DFT results

| Crystal | Case | Method | Remark | Result |
|---|---|---|---|---|
| amorphous indium-gallium oxide (1:5 In:Ga) | Ga atom (bonded to 5 O; 3.97 Å from the defect) at an O vacancy (charge +2; the missing O was bonded to 1 In and 2 Ga; nearest metals Ga at 2.2 Å, In at 2.3 Å, Ga at 2.7 Å, Ga at 2.9 Å and Ga at 3.3 Å) | LAK on r2SCAN geometries | such values missed their lab check; a learned potential made the glass | ⁷¹Ga QCC (C_Q) -8.2 MHz |
| amorphous gallium-zinc oxide (5:1 Ga:Zn) | Ga atom (bonded to 4 O at 1.81 to 1.87 Å) (the 3rd highest in coupling of 3 such), melt-quench model no. 5, without defects | r2SCAN meta-GGA | such values missed their lab check; a learned potential made the glass | ⁷¹Ga QCC (C_Q) -15.5 MHz; electric field gradient asymmetry parameter 0.61 |
| amorphous indium-gallium oxide (1:2 In:Ga) | Ga atom (bonded to 5 O at 1.82 to 2.16 Å), melt-quench model no. 8, without defects | HSE06 on r2SCAN geometries | such values missed their lab check; a learned potential made the glass | ⁷¹Ga QCC (C_Q) -28.1 MHz |
| non-crystalline In–Ga–Zn oxide with [In]:[Ga]:[Zn] = 2:3:1 | Ga atom (bonded to 4 O; 3.93 Å from the defect) at an O vacancy with one H 6.0 Å away (charge -1; as H on metal; the missing O was bonded to 1 In and 2 Ga; the metals nearest to the vacant site are In at 2.0 Å, Zn at 2.3 Å, Ga at 2.5 Å, Ga at 3.0 Å and In at 3.1 Å) | r2SCAN meta-GGA | such values missed their lab check; a learned potential made the glass; it may ionize in a larger cell; metals trap two of the electrons, and in HSE06 such forms are almost never as stable as charge +1 | ⁷¹Ga QCC (C_Q) 12.5 MHz; electric field gradient asymmetry parameter 0.63 |
| amorphous gallium-zinc oxide (2:1 Ga:Zn) | Ga atom (bonded to 4 O; 3.22 Å from the defect) at interstitial H (charge +1; as a hydroxyl; nearest metals Ga at 2.4 Å, Ga at 2.6 Å, Zn at 2.6 Å, Ga at 2.6 Å and Zn at 3.2 Å) | HSE06 on r2SCAN geometries | such values missed their lab check; a learned potential made the glass | ⁷¹Ga QCC (C_Q) -13.3 MHz |
| am-Ga2O3 | Ga atom (bonded to 4 O; 3.36 Å from the defect) at an O vacancy holding one H (charge +1; as H on metal; the missing O was bonded to 3 Ga; nearest metals Ga at 1.9 Å, Ga at 1.9 Å, Ga at 2.2 Å, Ga at 3.2 Å and Ga at 3.4 Å) | HSE06 on r2SCAN geometries | such values missed their lab check; a learned potential made the glass | ⁷¹Ga QCC (C_Q) 21.7 MHz |
| non-crystalline In–Ga–Zn oxide with [In]:[Ga]:[Zn] = 1:2:1 | Ga atom (bonded to 4 O; 3.70 Å from the defect) at interstitial H (charge -1; as H on metal; nearest metals Zn at 1.6 Å, Zn at 1.8 Å, Zn at 2.9 Å, In at 3.3 Å and Ga at 3.5 Å) | r2SCAN meta-GGA | such values missed their lab check; a learned potential made the glass; usually not the lowest form at this charge; includes a lasting rearrangement of the glass | ⁷¹Ga QCC (C_Q) -9.5 MHz; electric field gradient asymmetry parameter 0.52 |
| amorphous Ga-Zn oxide (Ga:Zn = 1:1) | Ga atom (with a share of the trapped electrons; neighbours O at 1.90, 1.91 and 1.91 Å; nearest metal Ga at 2.54 Å; 1.88 Å from the defect) at an O vacancy (charge 0; the missing O was bonded to 3 Ga; nearest metals Ga at 1.5 Å, Ga at 1.9 Å, Ga at 2.1 Å, Zn at 3.2 Å and Zn at 3.6 Å) | HSE06 on r2SCAN geometries | such values missed their lab check; a learned potential made the glass; includes a lasting rearrangement of the glass | ⁷¹Ga QCC (C_Q) -23.7 MHz; electric field gradient asymmetry parameter 0.49 |